First-principles data

Formula	Symmetry	System	Method	Ideal tensile strength [GPa]	Tensile strain at the peak stress [%]
Sr3V2O8 (strontium orthovanadate)	R-3m	along: 0 0 1	r2SCAN	11.8	12